compound, space group, system, method, calculated bandgap [eV]
trigonal AuCuAg, P3m1, -, HSEsol, 0.00
orthorhombic LaInO3, -, -2.25% uniaxial strain along [100], r²SCAN0, 5.66